DD-PBE0 on HSE06 geometries predicts that the (Ti(Zr)–Mg(Zr)) defect complex in monoclinic ZrO2 (charge -1, spin 1/2, about C1 symmetry, nucleus: O with 3 Zr at 2.03 to 2.18 Å, 2.93 Å from the atom with the most spin) (remark: this charge is never the stable one) has a ¹⁷O isotropic hyperfine coupling constant of -3.39 MHz, an axial component of the ¹⁷O hyperfine tensor, (A∥ − A_iso)/2 of -4.35 MHz, a ¹⁷O CQ of -0.89 MHz and a net unpaired spin inside the atomic Voronoi polyhedron of 0.024 electrons.